First-principles data

Task: estimate the transition-state theory on ωB97M-V//r2SCAN+rVV10 with a CCSD(T) cluster correction result for the etch step (*Si)2(*SiH)SiH + HF(g) → (*Si)2SiHF + *SiH2 (HF breaking the Si-Si dimer bond) on (2×1) Si(100) with H on every dimer atom, one each (1.18 nm² surface cell) (remark: r2SCAN+rVV10 missed its lab check on barriers).
Answer: log10 of the rate of passing over the activation barrier in s⁻¹ per available site, gas reactant at 1 Torr, 25 °C -23.8, log10 of the rate of passing over the activation barrier in s⁻¹ per available site, gas reactant at 1 Torr, 250 °C -12.1, log10 of the rate of passing over the activation barrier in s⁻¹ per available site, gas reactant at 1 Torr, 600 °C -5.8, common logarithm of the elementary-step rate constant in s⁻¹ at 25 °C, referenced to the adsorbed state -17.4 and common logarithm of the elementary-step rate constant in s⁻¹ at 250 °C, referenced to the adsorbed state -4.7

Q: What does ωB97M-V//r2SCAN+rVV10 give for the reaction BuCCH → C6H9* + H* (by C-H scission; BuCCH = 1-hexyne) on amorphous Al2O3 surface bearing 7.2 OH groups per nm² (1.11 nm² supercell) (remark: not checked against measurements; one patch of a glass that a learned potential made; the slab has a lower form)?
A: The ΔE, separated reactants → adsorbed products is -0.26 eV.

Task: estimate the DFT-r2SCAN result for a vacancy of O in monoclinic HfO2 (P21/c) (charge 0, on the O site with 4 Hf at 2.14 to 2.25 Å, atom: Hf with 6 O at 2.04 to 2.23 Å, 2.1 Å from the defect) (remark: the vacancy's electrons may be shared out unevenly).
Answer: net Bader charge on Hf in the ground state 2.03 e and Hf Bader charge variation ΔQ with respect to the perfect lattice -0.62 e

Task: estimate the B3LYP-D4/C-PCM with no outer waters result for [Au(NO3)(H2O)] (solvent: water) (linear, singlet, ligand bound by 1 O; ligand, in any protonation state: nitrate).
Answer: highest harmonic vibrational frequency 3774 cm-1

Task: estimate the r2SCAN ΔSCF on HSE06 geometries result for a C atom (bonded to 1 C at 1.64 Å and 3 Si at 1.90 to 1.93 Å; 2.6 Å from the defect's centre; 1.3 Å into the 4H-SiC from the interface at the Si face (0001) of 4H-SiC) at a regular C-C bond with added H (charge +1; 0.2 Å into the 4H-SiC from the interface at the Si face (0001) of 4H-SiC) in a stack of SiO2/4H-SiC stack with (0001) and (000-1) interfaces (model 4) (remark: atoms' shifts narrowly missed their lab check; one small model of the interface; the passivant doesn't stay bonded at the defect).
Answer: ΔEB(C 1s) relative to the mean EB inside the 4H-SiC without the defect 1.04 eV

Task: estimate the DFT-r2SCAN result for an O atom (bonded to 2 Ga and 2 Zn; 3.18 Å from the defect) at an O vacancy (charge +2; the missing O was bonded to 2 In and 1 Ga; nearest metals Ga at 2.4 Å, In at 2.6 Å, Ga at 3.2 Å, In at 3.3 Å and Zn at 3.4 Å) in amorphous In-Ga-Zn-O (In:Ga:Zn = 3:1:2) (remark: not checked against measurements; a learned potential made the glass; without the cell's charged background, about 0.2 eV higher per unit of positive charge; with the core hole its sign may differ).
Answer: initial-state contribution to the O 1s binding energy shift from the average over O atoms in the defect-free film 0.26 eV and initial-state chemical shift of the O 1s XPS binding energy from the same atom's defect-free value -0.16 eV

Q: What does r2SCAN ΔSCF on r2SCAN+rVV10 geometries give for a C atom (in C4H10Ga; bonded to 2 H, C and Ga, and to W of the surface) of reacted GaEt3 (split into C4H10Ga (on W) and C2H5 (on W)) on clean W(110) (surface coverage 0.88 nm⁻²) (remark: not checked against measurements; other products may be lower)?
A: The core-level C 1s binding-energy shift (relative to C bonded to 2 H, C and Ga in gaseous GaEt3, after adding the adsorbate-free surface's work function) is -0.96 eV, the initial-state part of the C 1s shift (relative to C bonded to 2 H, C and Ga in gaseous GaEt3, after adding the adsorbate-free surface's work function) is 1.77 eV and the final-state (screening) part of the C 1s shift (relative to C bonded to 2 H, C and Ga in gaseous GaEt3, after adding the adsorbate-free surface's work function) is -2.73 eV.

Task: estimate the ωB97M-V//ωB97X-D3(BJ) result for gaseous Ru(PhEt) (name: (ethylbenzene)ruthenium).
Answer: weight of Ru-centered 4d orbitals in the vertical-ionization hole orbital 69 %, weight of C-centered 2p orbitals in the vertical-ionization hole orbital 26 % and √⟨r²⟩ of the orbital emptied upon vertical ionization 1.6 angstrom

Q: What does HSE06 on r2SCAN geometries give for a single interstitial Al atom in a-Zn2SiO4 (energetically preferred site of each cell, arithmetic mean over cells) (remark: not checked against measurements; a learned potential made the glass; charge or spin leaves the guest in some cells; a charge between them is left out, as it didn't stay on the guest)?
A: The charge-state transition level (3+/+) referenced to the VBM is 3.18 eV.

Task: estimate the DFT-r2SCAN result for a P-on-Si substitution in sinoite (disilicon dinitride oxide) (charge -1, atom: P with 1 O at 1.61 Å and 2 N at 1.76 to 1.78 Å, part of the defect).
Answer: net Bader charge on P in the ground state 2.10 e

Task: estimate the DFT-HSE06 result for an O vacancy with added S near the interface of amorphous Al2O3 on amorphous InGaZn4O7 (0.1 Å into the amorphous Al2O3 from interface 1) (remark: one site in one model).
Answer: net spin magnetic moment in charge state 0 0.00 μB, closest-neighbor bond length of the S atom, to Zn, charge state 0 2.258 angstrom and intrinsic atomic orbital charge, S atom, q = 0 -0.68 e

Q: What does DFT-r2SCAN give for a H interstitial defect in RhSi (rhodium monosilicide) (Pnma, No. 62) (most favorable position, H surrounded by 3 Rh and 3 Si atoms)?
A: The shortest H-Rh interatomic distance is 1.79 angstrom, the shortest H-Si interatomic distance is 2.27 angstrom and the d(H–nearest ideal Rh site) is 1.80 angstrom.

Q: What does r2SCAN-D4//ωB97X-D3(BJ) give for the gas-phase ion-pair formation e⁻ + AlMe(OMe)2 → Al(OMe)2⁺ + CH3⁻ + e⁻ (remark: not checked against measurements)?
A: The thermochemical threshold at 0 K is 10.43 eV.

Task: estimate the LAK on r2SCAN geometries result for an O atom (bonded to 2 In, 1 Ga and 1 Zn; 2.81 Å from the defect) at interstitial H (charge -1; as H on metal; nearest metals Zn at 1.6 Å, Zn at 1.9 Å, In at 2.5 Å, Zn at 2.7 Å and In at 2.8 Å) in a-InGaZnO4 cooled at a rate of 3 × 10¹² K/s (remark: such values missed their lab check; a learned potential made the glass; usually not the lowest form at this charge; includes a lasting rearrangement of the glass; the sign means little, as η is near 1).
Answer: C_Q(¹⁷O) 1.64 MHz

Q: What does PBEsol ΔSCF on r2SCAN+rVV10 geometries give for a B atom (in B2H4; bonded to 2 H and B, and to O and Ir of the surface) of reacted B2H6 (split into B2H4 (on Ir and O) and 2 × H (on Ir)) on Ir(111) with a quarter monolayer of O adsorbed at fcc hollows in a (2×2) pattern (surface coverage 0.98 nm⁻²) (remark: not checked against measurements; other products may be lower)?
A: The B 1s core-level shift relative to B bonded to 4 H and one B in gas-phase B2H6 after adding the work function of the adsorbate-free surface is -1.15 eV.

Task: estimate the r2SCAN+rVV10 result for a neutral Sb atom on Si's site in biaxially strained H-passivated Si(001)-2×1 (ε = −1.5%) (2.29 nm² supercell) (remark: a state is metallic, and so sensitive to the k-mesh).
Answer: Hirshfeld charge of the Sb atom (in the top atomic layer) 0.23 e, Hirshfeld charge of the Sb atom (in the third atomic layer (between the dimer rows)) 0.15 e, Hirshfeld charge of the Sb atom (in the third atomic layer (under a dimer row)) 0.14 e, Hirshfeld charge of the Sb atom (in the fourth atomic layer (between the dimer rows)) 0.15 e, Hirshfeld charge of the Sb atom (in the fourth atomic layer (under a dimer row)) 0.14 e and Hirshfeld charge of the Sb atom (in the sixth atomic layer) 0.15 e

Task: estimate the ωB97X-D3(BJ) result for gaseous GaF2Cl (name: chlorodifluorogallium).
Answer: centre-to-ligand Ga–F distance 1.733 angstrom, distance between the gallium and chlorine atoms 2.093 angstrom, Cl-Ga-F bond angle 122 degrees and F-Ga-F bond angle 117 degrees

Q: What does r2SCAN+rVV10 give for Ir on Pt's site beside a vacancy of Se in free-standing monolayer 1T-PtSe2 (remark: such values missed their lab check)?
A: The charge-state transition level (+/0) referenced to the VBM is 0.02 eV, the charge-state transition level (+/0) under the CBM is 1.56 eV, the charge-state transition energy E(+1/0) on the absolute vacuum scale is -5.93 eV, the charge-state transition level (0/−) referenced to the VBM is 0.95 eV, the charge-state transition level (0/−) under the CBM is 0.62 eV and the charge-state transition energy E(0/-1) on the absolute vacuum scale is -5.00 eV.

Q: What does LAK on r2SCAN geometries give for an In atom (bonded to 6 O at 2.05 to 2.45 Å) in amorphous In-Ga oxide (In:Ga = 2:1) (defect-free, quenched sample 2) (remark: such values missed their lab check, which had only other elements; a learned potential made the glass)?
A: The ¹¹⁵In nuclear quadrupole coupling constant (C_Q) is 325 MHz.

Task: estimate the harmonic transition-state theory on rev-vdW-DF2 result for SiN(C(CH3)(NCH3))(CH3)* + H* formation from SiHN(C(CH3)(NCH3))(CH3)* on a (10-15)-oriented Ru surface (remark: this method missed its lab check on barriers).
Answer: log10 k_fwd (s⁻¹) at 200 °C 13.0, log10 k_fwd (s⁻¹) at 300 °C 13.1, log10 k_fwd (s⁻¹) at 400 °C 13.1 and log₁₀(k_−1/s⁻¹), reverse step, per site with θ = 1 for each reacting adsorbate, T = 300 °C 7.3

Task: estimate the B2GP-PLYP-D3(BJ)//ωB97X-D3(BJ) result for the gas-phase dissociative electron attachment e⁻ + Ru(allyl)Br(CO)2 → Ru(allyl)Br(CO)⁻ + CO (remark: not checked against measurements).
Answer: thermochemical threshold at 0 K -0.47 eV

Q: What does DFT-r2SCAN give for the V_Zr–H complex in ZrN (zirconium(III) nitride) (Fm-3m, No. 225) (H at a site neighboring 1 N) (remark: rough, from a coarse k-mesh)?
A: The Ω_rel is -1.9 Å³.

Q: What does RPBE+D4 give for Cl substituting for Ti at the coincidence interface of C54 TiSi2(001) with two sheets of graphene (one solute atom per 0.59 nm², matched at 1:4 surface cells, rotated by 0.1°, graphene strained by -2.8% and -3.4%, with a the shortest axis and c the longest) (remark: not checked against measurements; an idealized interface, with no sites tried inside the graphene; the solute relaxes over 1 Å off that site)?
A: The minimum segregation energy over all sites, relative to a substitutional site in bulk TiSi2 (negative if bound) is -5.26 eV.

Q: What does r2SCAN+rVV10 give for an inhibitor layer of hexamethyldisilazane (bound by SiMe3(NHSiMe3) → Si2C6H18N* + ½ H2) on clean (100) surface of TiN (inhibitor coverage 0.6 nm⁻² (molecules), 1.78 nm² cell) (remark: its electronic state is in doubt)?
A: The mean surface-adsorbate N-Ti bond length is 2.09 angstrom, the mean fragment charge (Bader) for the largest adsorbed piece of a molecule is -0.74 e and the change in the cell's dipole moment from the uninhibited surface (positive if its positive end points outward) is -0.15 e Å.